Simulation summary

formula & case & theory & remark & energy of the initial state relative to the neutral passivated site alone and a free H atom [eV] & energy of the final state relative to the neutral passivated site alone and a free H atom [eV] \\
\hline
threefold As with two Ga and one As neighbour, carrying a dangling bond, near the interface of Al$_2$O$_3$ on As-terminated GaAs(001) & 1.2 Å into the GaAs from interface 1, the upper As-terminated (001) face of GaAs against Al2O3, total charge 0, reaction: among the atoms of As• + HCl, a step that breaks Cl-H and forms As-H & RPBE & one path at one site in one model; not checked against measurements & -1.19 & -2.70 \\